According to r²SCAN, TaW7H (Pmm2, No. 25) has a magnetic moment per atom of 0.00 μB per atom.
According to r²SCAN+U, Li3Co2(PO4)(P2O7) (P1) has a magnetic moment per atom of 0.00 μB per atom.
At the r²SCAN+rVV10 level, CsOsO3F3 (R-3m, No. 166) shows a magnetic moment per atom of 0.00 μB per atom.
At the r²SCAN+rVV10 level, AgI (silver iodide) (I4/mmm, No. 139) shows a magnetic moment per atom of 0.00 μB per atom.
At the PBE level, Rb2Tl(BF4)3 (Imm2, No. 44) shows a magnetic moment per atom of 0.00 μB per atom.
According to r²SCAN, RhPd3Cu4 (Im-3m, No. 229) has a magnetic moment per atom of 0.15 μB per atom.
At the r²SCAN level, Al3B2P5O20 (C2, No. 5) shows a magnetic moment per atom of 0.00 μB per atom.
At the HSE06 level, EuSeO3 (P-1, No. 2) shows a magnetic moment per atom of 1.40 μB per atom.
According to PBE, Li5CuBeO3(O2)4 (Cm, No. 8) has a magnetic moment per atom of 0.01 μB per atom.
At the r²SCAN+U level, Ac2NiCrO6 (I4/m) shows a magnetic moment per atom of 0.40 μB per atom.
According to r²SCAN, CaHg2Al2 (I4/mmm, No. 139) has a magnetic moment per atom of 0.00 μB per atom.
According to PBE, BaCu2O4 (I41/a, No. 88) has a magnetic moment per atom of 0.00 μB per atom.